Calculated properties

- ordered Hf$_{0.5}$Zr$_{0.5}$O$_{2}$ [Pc], nearest-neighbor Sr$_\text{Hf}$–F$_\text{O}$ pair, polar orthorhombic phase, Hf and Zr in alternate (001) planes, charge 0, spin 1/2, on the O site with 2 Hf and 1 Zr at a mean 2.11 Å, about C1 symmetry, nucleus: Sr with 1 F at 2.25 Å and 7 O at 2.31 to 3.13 Å, part of the defect, 4.67 Å from the atom with the most spin: DD-PBE0 on HSE06 geometries (remark: this charge is never the stable one; the defect's images may have set the spin's place) quadrupole coupling eQVzz/h of ⁸⁷Sr -21.5 MHz, net spin on the atom (in its Voronoi cell) 0.007 electrons
- m-hafnia, nearest-neighbor Sr$_\text{Hf}$–S$_\text{O}$ pair, charge -1, spin 1/2, on the O site with 3 Hf at a mean 2.08 Å, about C1 symmetry, nucleus: Sr with 6 O at 2.27 to 2.47 Å and 1 S at 2.92 Å, part of the defect, 2.92 Å from the atom with the most spin: PBEsol on HSE06 geometries (remark: this charge is never the stable one) quadrupole coupling eQVzz/h of ⁸⁷Sr 63.7 MHz, net spin on the atom (in its Voronoi cell) 0.019 electrons